2×1-reconstructed silicon (001) surface passivated with hydrogen, reaction GeH3SiH3(g) + H* → GeH3* + SiH4(g) (exchange with a surface group; the molecule's Ge atom gives one of its own H atoms to the leaving group, and takes the surface's) at a surface Ge atom next to Ge, 2.36 nm² supercell by HSE06-D3(BJ)//r²SCAN+rVV10 with a ωB97M-V cluster correction (remark: not checked against measurements) -> activation barrier (from the adsorbed state) 1.74 eV, transition-state energy (relative to the separated reactants) 1.24 eV, reverse barrier (from the adsorbed products) 1.95 eV, overall barrier (largest rise from any state to a later one, desorption included) 1.74 eV
gaseous Ru(CO)3(OH2), name: aquatricarbonylruthenium by ωB97M-V without VV10//ωB97X-D3(BJ) -> dipole moment 5.64 D
the gas-phase dissociation GaMe(PH3)⁻ → Ga(PH3) + CH3⁻ by ωB97M-V//ωB97X-D3(BJ) (remark: not checked against measurements; a structure keeps a stray imaginary mode; more diffuse functions might bind the anion more; the ion is at best metastable) -> dissociation energy at 0 K 2.43 eV
amorphous InGaZnO4 with 6.9 OH per nm², surface Ga atom (bonded to 5 O; 4.4 Å below the adsorbate-free surface's top heavy atom) beside reacted SiMe3Cl (split into C3H9Si (on O) and Cl (on In)), coverage 0.86 per nm² by PBEsol ΔSCF on r²SCAN+rVV10 geometries (remark: its lab check passed, but had no case like this; one small patch, and a learned potential made the glass; the surface is metastable, as it has a lower form; its calibration, in a metal, may not carry over; other products may be lower) -> core-level Ga 2p3/2 binding energy (from the vacuum level of the adsorbate-free surface, calibrated to one measured line) 1121.80 eV
amorphous indium-gallium oxide (1:2 In:Ga), O atom (bonded to 3 Ga; 3.92 Å from the defect) at interstitial H (charge +1; as a hydroxyl; nearest metals Ga at 2.4 Å, Ga at 2.5 Å, In at 2.6 Å, In at 2.9 Å and In at 3.1 Å) by HSE06 on r²SCAN geometries (remark: such values missed their lab check; a learned potential made the glass) -> quadrupole coupling C_Q of ¹⁷O 4.60 MHz
OH-terminated m-HfO2(-111) (terminal OH: 2.3 nm⁻², bridging OH: 2.3 nm⁻²), C atom (in C5H5Ru; bonded to H, 2 C and Ru; one of 5 alike) of the adsorbed product of the step O-H* + RuCp2 → O-Ru(C5H5)* + CpH, 0.76 nm⁻² coverage by r²SCAN ΔSCF on r²SCAN+rVV10 geometries (remark: not checked against measurements; the product may have lower forms) -> core-level C 1s binding-energy shift (relative to C bonded to H, 2 C and Ru in gaseous RuCp2) -0.08 eV, initial-state part of the C 1s shift (relative to C bonded to H, 2 C and Ru in gaseous RuCp2) 0.97 eV, final-state (screening) part of the C 1s shift (relative to C bonded to H, 2 C and Ru in gaseous RuCp2) -1.05 eV
Yb-doped wurtzite AlN with Yb on 4.17% of cation sites, fully relaxed, single Al46Yb2N48 SQS, single domain by LDA (remark: not checked against measurements) -> elastic constant C11 375 GPa, elastic constant C12 143 GPa, elastic constant C13 118 GPa, elastic constant C33 343 GPa, elastic constant C44 109 GPa
NH3-induced splitting of Si(OSiH3)(OH)2-OSiH3 (SiO2 model cluster) at its Si–O bond under aqueous conditions, plus 3 explicit H2O, etchant conc. 1 M, proceeding associatively by PBE0-D3(BJ)/SMD//B3LYP-D4 (remark: this method missed its lab check) -> Gibbs energy of the reactant complex relative to the separated reactants (25 °C) 7.1 kJ/mol, Gibbs energy of the first transition state relative to the separated reactants (Si-N forms, 25 °C) 57.5 kJ/mol, Gibbs energy of the first intermediate relative to the separated reactants (adduct, 25 °C) 43.8 kJ/mol, Gibbs energy of the second transition state relative to the separated reactants (Si-O forms, 25 °C) 90.5 kJ/mol, Gibbs energy of the second intermediate relative to the separated reactants (adduct, 25 °C) 87.0 kJ/mol, Gibbs energy of the third transition state relative to the separated reactants (3 H transfers, 25 °C) 120.3 kJ/mol